Simulation summary

* Rh at the Σ7 (321)[-111] symmetric tilt grain boundary in bcc Mo, substituting for Mo 2.3 Å from the boundary plane, one solute atom per 0.93 nm²: DFT-r2SCAN (remark: this method missed its lab check) segregation energy from a substitutional site in bulk Mo (negative if bound) -0.30 eV